## Ba2CaF6 (Immm), potassium dopant on a barium site
r²SCAN with HSE06 band edges results
remark: further charges may be stable
number of unpaired electrons (q = 0): 1
number of unpaired electrons (q = -1): 0.00

## IrSb2 (P21/c), antimony vacancy defect, Wyckoff position 4e at (0.35, 0.13, 0.62)
r²SCAN with HSE06 band edges results
remark: further charges may be stable
number of unpaired electrons (q = 0): 1
number of unpaired electrons (q = -1): 0.00
number of unpaired electrons (q = -2): 1

## orthorhombic perovskite calcium titanate, native oxygen interstitial
r²SCAN with HSE06 band edges results
remark: By its imaginary polar vibration the perfect crystal would distort at 0 K, and these numbers are for the undistorted form
number of unpaired electrons (q = +2): 0.00
number of unpaired electrons (q = +1): 1
number of unpaired electrons (q = 0): 0.00
number of unpaired electrons (q = -2): 0.00

## Rh2O3(II)-type alumina, fluorine dopant on an oxygen site, 4c (0, 0.95, 0.25)
r²SCAN with HSE06 band edges results
remark: further charges may be stable
number of unpaired electrons (q = +1): 0.00
number of unpaired electrons (q = 0): 1

## CdGa4P4S (R3m), phosphorus vacancy defect, site 3a: 0 0 0.05
r²SCAN with HSE06 band edges results
remark: further charges may be stable
number of unpaired electrons (q = +3): 0.00
number of unpaired electrons (q = +1): 0.00
number of unpaired electrons (q = 0): 1
number of unpaired electrons (q = -1): 0.00
number of unpaired electrons (q = -2): 1

## Pb3GeO5 (P21), Bi on Pb's site, site 2a at 0.48 0.25 0.05
r²SCAN with HSE06 band edges results
number of unpaired electrons (q = +1): 0.00
number of unpaired electrons (q = 0): 1
number of unpaired electrons (q = -1): 0.00

## anti-CdCl2-type cesium oxide, oxygen vacancy defect
r²SCAN+rVV10 with HSE06 band edges results
remark: further charges may be stable
number of unpaired electrons (q = +2): 0.00
number of unpaired electrons (q = +1): 1

## chalcopyrite magnesium germanium arsenide, aluminum dopant on a magnesium site
r²SCAN with HSE06 band edges results
remark: further charges may be stable
number of unpaired electrons (q = +1): 0.00
number of unpaired electrons (q = 0): 1

## Mg6SnO8 (Fm-3m), oxygen vacancy defect, Wyckoff position 24e at (0.24, 0, 0)
r²SCAN with HSE06 band edges results
remark: further charges may be stable; The perfect crystal gains by a distortion that a defect or a carrier set off in another calculation, so it is probably unstable at 0 K, and these numbers are for the undistorted form
number of unpaired electrons (q = +2): 0.00
number of unpaired electrons (q = +1): 1
number of unpaired electrons (q = 0): 0.00

## InAl4Sb5 (Imm2), interstitial Al
r²SCAN+rVV10 with HSE06 band edges results
number of unpaired electrons (q = +2): 1
number of unpaired electrons (q = +1): 0.00
number of unpaired electrons (q = 0): 1

## LiBaAs (P-6m2), C on As's site
r²SCAN+rVV10 with HSE06 band edges results
number of unpaired electrons (q = +3): 2
number of unpaired electrons (q = +1): 2
number of unpaired electrons (q = 0): 1
number of unpaired electrons (q = -1): 0.00

## aluminum tantalate (AlTaO4) (C2/m), native tantalum interstitial
r²SCAN with HSE06 band edges results
number of unpaired electrons (q = -1): 0.00

## orpiment (arsenic trisulfide), fluorine dopant on a sulfur site, Wyckoff position 4e at (0.06, 0.71, 0.12)
r²SCAN+rVV10 with HSE06 band edges results
number of unpaired electrons (q = +1): 0.00
number of unpaired electrons (q = 0): 1
number of unpaired electrons (q = -1): 0.00

## Mg3WO6 (R-3), tungsten vacancy defect, site 3b, x/a = 0, y/b = 0, z/c = 0.5
r²SCAN with HSE06 band edges results
number of unpaired electrons (q = -4): 2
number of unpaired electrons (q = -5): 1
number of unpaired electrons (q = -6): 0.00

## AgCuGa2Se4 (I-4), gallium vacancy defect, Wyck. 2d, x/a = 0, y/b = 0.5, z/c = 0.75
r²SCAN with HSE06 band edges results
remark: further charges may be stable
number of unpaired electrons (q = -1): 2
number of unpaired electrons (q = -2): 1
number of unpaired electrons (q = -3): 0.00

## Ba4In2Te2Se5 (P4/mbm), selenium-on-tellurium antisite defect
r²SCAN+rVV10 with HSE06 band edges results
remark: further charges may be stable
number of unpaired electrons (q = +1): 1
number of unpaired electrons (q = 0): 0.00